Calculated properties

Within r2SCAN+rVV10, LiCu2B (Cmcm) is found to have a volume of 10 Å³ per atom. Si3Cl4F4 (P1) was studied in r2SCAN+rVV10, where its volume equals 22 Å³ per atom. MgAs2O4 (P21/c) was studied in r²SCAN, where its volume equals 15 Å³ per atom. Within r2SCAN+rVV10, SrPb2Se3 (P-3m1) is found to have a volume of 30 Å³ per atom. Within r²SCAN, LiBa2CuP2 (Pnma) is found to have a volume of 24 Å³ per atom. Pt2ZnAl2Si (P-4m2) was studied in r²SCAN, where its volume equals 17 Å³ per atom. LiCl3 (C2/m) was studied in r2SCAN+rVV10, where its volume equals 21 Å³ per atom. Within HSE06, LiZr2Te3 (R3m) is found to have a volume of 24 Å³ per atom.